Calculated properties

Ir(Me-amd)(CO)2 adsorbed on Ir(111), Me-amd: N,N'-dimethylacetamidinate by rev-vdW-DF2 => shortest bond between an Ir atom of the adsorbate and an Ir atom of the surface 2.55 Å, closest C(ads)–Ir(surf) contact 1.95 Å, largest Ir-N bond length inside the adsorbate 2.05 Å, largest C-N bond length inside the adsorbate 1.44 Å, intramolecular C–C bond length of the adsorbed species 1.49 Å, r(Ir–C) within the adsorbate 2.07 Å